{"compound": "hafnium oxide (HfO2)", "space_group": "#29", "system": "Si replacing Hf, charge -1, spin 1/2, about C1 symmetry, nucleus: O with 1 Si at 1.70 Å and 2 Hf at 2.09 to 2.24 Å, 1.7 Å from the atom with the most spin", "method": "r2SCAN on HSE06 geometries", "remark": "the electron may be partly the host's own; in a test radical the isotropic part was over 25% off the all-electron value", "isotropic ¹⁷O hyperfine constant A_iso [MHz]": -34.6, "A_dip(¹⁷O) (A∥ = A_iso + 2A_dip) [MHz]": -6.07}
{"compound": "alpha-quartz SiO2", "space_group": "#154", "system": "As-Ge pair (As(Si)–Ge(Si)), charge 0, spin 1/2, about C1 symmetry, nucleus: O with 1 Ge at 1.75 Å and 1 As at 1.86 Å, 1.86 Å from the atom with the most spin", "method": "PBEsol on HSE06 geometries", "remark": "this charge is never the stable one", "isotropic ¹⁷O hyperfine constant A_iso [MHz]": -79.2, "A_dip(¹⁷O) (A∥ = A_iso + 2A_dip) [MHz]": -46.8, "electric quadrupole interaction constant eQV_zz/h of O-17 [MHz]": 6.60, "Voronoi spin population of the atom [electrons]": 0.280}